DFT results

[RPBE] aluminium nitride (space group P63mc), ordered alloy with scandium at a site fraction x = 1/4 on the aluminum sublattice, WZ structure, P3m1 Al3ScN4 cell, charge state q = 0, Sc substituted on whole (0001) planes, tension ∥ [0001], other σ_ij = 0 (remark: not checked against measurements; earlier instabilities weren't tested): ideal tensile strength (first maximum of the true stress) = 29.3 GPa, engineering strain corresponding to the ideal tensile strength = 15 %, change in ideal tensile strength relative to the pure host = -17.5 %
[PBEsol] Pd2Al3 (space group P-3m1), D513 structure, in tension along [0001], other stresses relaxed (remark: the same calculation in r2SCAN missed its lab check): ideal tensile strength (first maximum of the true stress) = 16.0 GPa